Calculated properties

InAlBiAs (I212121) / r2SCAN / volume 30 Å³/atom
α-tungsten monocarbide / r²SCAN+rVV10 / K0 410 GPa; vs expt.: bulk modulus 421 GPa
orthorhombic TlSnBr₂F (Imm2) / HSE06+D3 / volume 27 Å³/atom
hexagonal Ba₃MgRu₂O₉ (P6₃/mmc), (112̄2) facet / r2SCAN / specific surface energy 1.2 J/m^2
orthorhombic Ag₂SnTe₃ (Imm2) / r²SCAN+rVV10 / shear modulus 12 GPa / Young modulus 32 GPa
trigonal Y₂Ag₂InSn (P3m1), neutral Sn vacancy, Sn-rich / r²SCAN+rVV10 / ΔEf 2.8 eV
monoclinic Ca₃Al₈ZrO₁₆ (Cm) / r2SCAN / density ρ 3.94 g cm⁻³ / energy relative to competing phases 94 meV per atom / atomization energy per atom 6.28 eV per atom
monoclinic MgSnAsP (Cc) / r2SCAN / K0 58 GPa
GaAl4Sb5 (Imm2) / DD-r²SCANH with spin-orbit coupling / calculated VBM–CBM gap 1.5 eV; vs expt.: Al0.8Ga0.2Sb (alloy, F-43m): band gap 1.49 eV (300 K, cast ingot, p-type 8.6e17 to 2.8e18 cm-3, optical)
α-gallium monotelluride / vdW-DF3-opt2 / net magnetic moment μ 0.0 μB/atom
monoclinic CaGd₂Te₄ (P2/m) / r²SCAN+rVV10 / K0 36 GPa
monoclinic Cd₂Ge₂SbP₃ (C2), (001) facet / r²SCAN+rVV10 / E_vac − E_VBM 4.7 eV